Simulation summary

amorphous Ga-Zn-O with Ga:Zn = 5:1, Ga atom (bonded to 4 O; 3.37 Å from the defect) at an O vacancy holding one H (charge +1; as H on metal; the missing O was bonded to 2 Ga and 1 Zn; nearest metals Ga at 1.8 Å, Ga at 2.2 Å, Zn at 2.4 Å, Ga at 2.9 Å and Ga at 3.1 Å) by LAK on r²SCAN geometries (remark: such values missed their lab check; a learned potential made the glass) -> ⁷¹Ga C_Q -23.1 MHz